Computed values

crystal; space group; functional; result
In(SeO3)Cl; Pbca; r²SCAN+rVV10; "hole eff. mass (a direction) 3.6 mₑ; effective mass of holes in the c direction 6.1 mₑ"
Ba1 Cd1 O8 S2; #12; r²SCAN; "b-axis hole effective mass 2.2 mₑ; m* of holes at 5° from the normal to (100) 6.7 mₑ; mh* (5° from c) 12 mₑ"
BaAcO2Br; I4mm; r²SCAN+rVV10; mh* (ab plane) 1.6 mₑ
Li2LaPuSe4; P2/m; r²SCAN+rVV10; "b-axis hole effective mass 7.5 mₑ; hole mass mh at 3 degrees from [101] 14 mₑ"